DFT results

Within r²SCAN, silica (SiO₂) (I4₁/amd, #141) is found to have a total energy with respect to the P41212 structure of 205.1 meV per atom.